cubic CdO [No. 225], (001) facet, t$_{film}$ = 4.8 Å; PBEsol (remark: doubtful: it includes the strain energy of another functional's geometry); E$_{surf}$ 0.75 J/m²; vs experiment: CdO (Fm-3m): mean surface energy 0.5 J/m² (rough surface enthalpy from heat of dissolution of powder, heat of solution calorimetry)
rhombohedral AgAl [No. 166], (11$\bar{2}$0) facet, t$_{film}$ = 7.3 Å; PBE+D3(BJ) (remark: doubtful: it includes the strain energy of another functional's geometry); E$_{surf}$ 1.34 J/m²
rhombohedral FeNiSi$_4$ [No. 166]; PET-OMat-S (machine-learned potential); bulk elastic modulus 144 GPa
tetragonal KCdSb [No. 129], Ga replacing Cd (GaCd), site fraction 1/8; MS2 (remark: doubtful: it includes the strain energy of another functional's geometry); substitutional energy 0.26 eV
ZrPtS$_2$Se$_2$, Cl replacing Se (ClSe) (next to 1 Pt and 2 Zr) in a sheet, x_Cl = 12.5%; r2SCAN; thickness t measured between outermost atomic centres 3.969 Å; average nearest-neighbor distance at the 3-coordinate dopant site 2.810 Å; relative change in area per atom -3.288 %
Ge3BrI5 [P3m1]; rVV10; Voigt–Reuss–Hill shear modulus 9.60 GPa; Hill-averaged Young's modulus 24.85 GPa; C11 39.98 GPa; C12 14.11 GPa
tetragonal WGe$_2$ [No. 139], (001) facet, t$_{film}$ = 16.4 Å; PBE; electron work function 4.49 eV
GeSi3O8 [P2/m], Hf substituting for Ge, 1 in 4; HSE06@PBE; calculated largest gap near E$_F$ 5.475 eV; calculated E$_{gap}$ (HOMO-LUMO) 5.475 eV
KBiS2 [R-3m], (10-10) surface, 4.8 Å film; PBE+D3; IP 3.76 eV
rock salt MgS [No. 225], (001) facet, t$_{film}$ = 12.9 Å; r2SCAN; IP 5.75 eV
WC-type TaC [P-6m2]; LDA; a 3.003 Å; c-axis length 2.843 Å
rock salt LiCl, (110) facet, t$_{film}$ = 14.6 Å; PBE; calculated direct gap E$_g$,dir 5.198 eV; vs experiment: bulk LiCl (rock salt, Fm-3m): band gap 9.4 eV (mostly low-temperature values)
monoclinic Rb$_2$KF$_3$ [No. 15]; PBEsol; polycrystalline shear wave velocity 2.090 km/s; Debye temperature (elastic) 251.5 K
La4AgAuCu2Se8 [P2]; r2SCAN+D4 (remark: doubtful: it includes the strain energy of another functional's geometry); formation energy -1.51 eV atom⁻¹
SnSSe [P3m1], N substituting for S (site 1 of 2), 1 in 8; PBE+D3(BJ); net μ$_{spin}$ per cell 0.975 μ_B; largest atomic spin magnetic moment 0.380 μ_B
Mn2SiGe [P21], (100) surface, 9.2 Å film; LDA; density of electronic states g(E) within roughly 0.2 eV on either side of the Fermi level 0.727 states/eV per atom; DOS spin polarization near E$_F$ -21.09 %; largest atomic spin magnetic moment 2.684 μ_B